| Formula | Space group | Theory | Result |
|---|---|---|---|
| Lu5Si3 | P63/mcm, hexagonal | r2SCAN | unscreened plasma energy of free electrons 2.14 eV; lowest plasmon 15.51 eV; sunlight absorbed by an opaque piece 50 %; daylight through a 10 nm film 25 %; width of hyperbolic range 0.00 eV; mean interband ε2 from 800 to 2500 nm 21 |
| Ca5Pd2Ag2 | Cmce, orthorhombic | r2SCAN | unscreened plasma energy of free electrons 3.15 eV; least unscreened plasma energy over polarisations 3.01 eV; lowest plasmon 9.32 eV; plasmonic quality −ε1/ε2 at 633 nm 0.69; sunlight absorbed by an opaque piece 37 %; daylight through a 10 nm film 41 % |